Calculated properties

DFT (r2SCAN) gives CsNiSb [Pnma] an atomic volume of 35 Å3/atom.
DFT (r2SCAN) predicts that cubic Fe$_{2}$NiRh [Pm$\bar{3}$m] has a maximum atomic magnetic moment μ$_{max}$ of 3.27 Bohr magnetons, a magnetization of 1.91 T, an abs(P(E$_{F}$)) of 79 % and an energy of the lowest non-ferromagnetic order relative to the ferromagnetic state of 42 meV per magnetic atom.
DFT (r2SCAN) gives monoclinic Rb$_{3}$Fe$_{2}$S$_{4}$ [P2$_{1}$/m] a heat of formation of -1.1 eV atom⁻¹.
Boltzmann equation in PET-MAD, on a structure that the potential relaxed and DFT didn't predicts that monoclinic Cs$_{2}$BeSiO$_{4}$ [C2] (temperature: 300) has a wave-like tunneling fraction of κ$_{L}$ at 300 K from the Boltzmann transport equation with a machine learning potential of 6 %, a fraction of the scattering of heat-carrying phonons arising from four-phonon (4ph) processes at 300 K in a Boltzmann transport calculation with a machine learning interatomic potential (MLIP) of 13 % and a phonon mean free path at 50% cumulative lattice thermal conductivity at 300 K (BTE, machine-learning potential) of 7.1 nm.
r2SCAN+U gives Na2HgMoF4 [I4/m] a volumetric mass density of 4.59 g/cm³ and a signed distance to the hull of all other phases (positive above) of 192 meV atom⁻¹.
hybrid DFT (HSE06) predicts that O3-NaVS2 [R-3m] has a computed smallest direct gap of 1.79 eV.
r2SCAN+rVV10 gives tetragonal CsCrTe [P4/nmm] a computed smallest direct gap of 0.63 eV.
hybrid DFT (HSE06) predicts that orthorhombic CaAl$_{2}$O$_{4}$ [Cmcm] has a computed electronic band gap of 6.3 eV.
DFT (r2SCAN) gives hexagonal WFeB [P$\bar{6}$2m] an atomic volume of 10 Å3/atom.
diffusion Monte Carlo on cohesion (with LDA's fixed nodes) gives B6P [R-3m] a DMC atomization energy per atom of 5.97 eV atom⁻¹.
DFT (r2SCAN) gives tetragonal YPt$_{2}$B$_{2}$C [I4/mmm] a volumetric mass density of 11.05 g/cm³, a signed distance to the hull of all other phases (positive above) of 62 meV atom⁻¹, a crystal binding energy relative to isolated atoms of 6.61 eV atom⁻¹ and a density of states at the Fermi energy of 0.37 per eV per atom.
DFT (r2SCAN) predicts that tetragonal RbZnSb$_{2}$ [I4/mmm] has an atomic volume of 33 Å3/atom.